{"compound": "Al atom adsorbed on Al-terminated C15-Al2Lu(111)", "system": "non-reconstructed surface, lowest-γ termination", "method": "RPBE + transition-state theory with r2SCAN vibrations", "remark": "the same calculation in r2SCAN missed its lab check on pure metals' adatoms", "log10 of the defect diffusivity in cm²/s at 300 °C": -7.3, "base-10 logarithm of the surface mass-transport coefficient δD in cm³ s⁻¹ at 100 °C, stoichiometric material": -29.9, "base-10 logarithm of the surface mass-transport coefficient δD in cm³ s⁻¹ at 300 °C, stoichiometric material": -22.8, "base-10 logarithm of the surface mass-transport coefficient δD in cm³ s⁻¹ at 400 °C, stoichiometric material": -20.8}
{"compound": "O-vacancy defect near the interface of an amorphous Al2O3 film on amorphous InGaZnO4", "system": "1.4 Å into the amorphous Al2O3 from interface 2, total charge 0, reaction: the O vacancy + H2 → 2 H on its cations", "method": "RPBE + transition-state theory with a kT/h prefactor", "remark": "one path at one site in one model; not checked against measurements", "log10 of the ZPE-corrected forward rate constant in s⁻¹ at 125 °C": -3.9, "log10 of the ZPE-corrected forward rate constant in s⁻¹ at 400 °C": 3.2, "common logarithm of the zero-point-corrected back-reaction rate in s⁻¹ at 125 °C": -8.2, "common logarithm of the zero-point-corrected back-reaction rate in s⁻¹ at 400 °C": 0.6}